Calculated properties

2H-stacked MoS₂ (P63/mmc) in which phosphorus substitutes for 1.56% of the sulfur atoms (impurity density 5.8×10²⁰ cm⁻³), regular array of neutral impurities in a bulk layered crystal clamped at its undoped r2SCAN+rVV10 lattice / r2SCAN on r2SCAN+rVV10 geometries (remark: the same calculation in HSE06 missed its lab check) / spin-orbit correction to the optical mass of the rigid-band host at equal hole concentration 0.0 %
Zn2SnO4 (P4122) with F on 3.12% of the O sites (1.5×10²¹ cm⁻³), periodic array of neutral dopants, site beside 3 Zn and 1 Sn, at the undoped r2SCAN lattice, site symmetry 1 / DFT (r2SCAN) (remark: the same calculation in HSE06 missed its lab check; another form is close in energy, and other methods may prefer it) / Δm*_opt/m*_opt due to SOC (rigid-band undoped host, same electron count) 0.0 %